Computed values

1. inverse trirutile Cr2WO6 (P42/mnm): DFT (r2SCAN) volumetric mass density 6.85 g/cm³, signed distance to the hull of all other phases (positive above) -14 meV atom⁻¹, cohesive energy (E_coh) 5.95 eV atom⁻¹ [measured: density = 6680 kg/m³, or 6.68 g/cm³]
2. Bi6CuZr6S19Cl5 (Pmn21): r2SCAN+rVV10 calculated bandgap energy 1.41 eV
3. GaGeAsO6 (P312): G0W0@r2SCAN calculated Eg^QP (G₀W₀) 4.50 eV
4. B6V5 (Cmmm), (131)-oriented surface: DFT (r2SCAN) E_surf 3.22 J/m²
5. MgSe2 (Pnnm): DD-r2SCANH with spin-orbit coupling smallest vertical gap relative to the band gap Eg, both from DD-r2SCANH 0.13 eV
6. LiTa3Os4 (I4/mmm), (314) surface: DFT (r2SCAN) workfunction 4.08 eV
7. MnMoO4 (C2/m), (110)-oriented surface: r2SCAN+U valence band maximum below the vacuum level 5.85 eV
8. Ba12CsO12 (Fmmm): r2SCAN+rVV10 volumetric mass density 5.01 g/cm³, signed distance to the hull of all other phases (positive above) 92 meV atom⁻¹, cohesive energy (E_coh) 5.09 eV atom⁻¹, density of states at the Fermi energy 0.06 per eV per atom
9. KAgSe (P63/mmc): hybrid DFT (HSE06) calculated bandgap energy 1.06 eV
10. L12 PbPd3: DFT (PBEsol) shear modulus 55 GPa, Young's modulus 147 GPa
11. Ir3Sb2Te6 (R-3): DFT (r2SCAN) mean atomic volume 25.1 Å³ per atom
12. BMnW (Pnma): DFT (r2SCAN) volumetric mass density 12.99 g/cm³, signed distance to the hull of all other phases (positive above) 4 meV atom⁻¹, cohesive energy (E_coh) 6.15 eV atom⁻¹, density of states at the Fermi energy 0.30 per eV per atom
13. Ca10O26P6 (P1): DFT (r2SCAN) EST(h⁺) 1.67 eV, depth of the hole polaron level 3.29 eV
14. LaCoAl (Pnma): DFT (r2SCAN) compression modulus 56 GPa
15. Ca2F5HOSr (R-3m): an estimate of Eu²⁺'s light (r2SCAN+U ΔSCF and a learned potential's force constants) predicted Stokes shift ΔS for Eu²⁺ 0.76 eV, predicted full width at half maximum of Eu²⁺ emission at room temperature 362 meV
16. AgAuO4Sc2 (P-6m2), O-site N: the study of a defect in DD-RSH-CAM (with r2SCAN's lattice and size correction) acceptor charge transition level (CTL) of the defect above EV in DD-RSH-CAM 0.83 eV, deepest defect level from the nearest band edge (DD-RSH-CAM) 0.83 eV